Calculated properties

* monoclinic NiPtSn [P21/m]: HSE computed electronic band gap 0.00 eV
* orthorhombic Ru3Al2Si [Cmmm]: r²SCAN elastic stiffness C11 414 GPa, elastic stiffness C12 147 GPa, elastic stiffness C13 156 GPa, elastic stiffness C22 424 GPa, elastic stiffness C23 159 GPa, elastic stiffness C33 417 GPa
* orthorhombic ScTa3Ru4 [Pmmm]: r²SCAN unscreened free-electron (Drude) plasma energy 4.38 eV, smallest principal value of unscreened ħω_p 3.55 eV, lowest plasmon energy 15.67 eV, total solar absorptance of an opaque surface 45 %, daylight transmission at 10 nm thickness 18 %, width of the hyperbolic frequency range 0.00 eV
* rhombohedral Sr3ScCrO6 [R-3c]: r2SCAN+U effective hole mass parallel to the ab plane 16 m₀, hole effective mass along the c axis 9.6 m₀